Pt₂Si₂SO₅ (Cm) was studied in PBEsol (remark: doubtful), where its hole effective mass (harmonic mean over directions) equals 0.669 mₑ. ordered Sr₀.₅Ca₀.₅PbTe₀.₅Se₀.₅S (Pm) was studied in PBEsol, where its hole effective mass (harmonic mean over directions) equals 0.341 mₑ, its isotropic shear modulus μ (Hill approximation) equals 27.16 GPa, its E_VRH equals 68.68 GPa, its largest normal-mode wavenumber at the simulation cell's Brillouin-zone center equals 212.5 cm^-1, its mixing energy relative to SrCaPb₂TeS₃ and SrCaPb₂TeSe₃ in the Pm structure equals -9.945 meV per atom and its νH equals 0.264. Within r2SCAN, BeAl₂Te₄ (I4̄) is found to have a hole effective mass (harmonic mean over directions) of 0.365 mₑ. Within MS-PBEl, SnPtS₃Se (Cm) is found to have a hole effective mass (harmonic mean over directions) of 0.457 mₑ.